Computed values

| formula | space group | functional | remark | energy of mixing from MgCd3Zn2Se6 and MgCd3Zn2Te6 in the Cm structure [meV/atom] |
|---|---|---|---|---|
| MgCd3Zn2Te3Se3 | Cm, #8 | r2SCANh | doubtful: it includes the strain energy of another functional's geometry | 15.55 |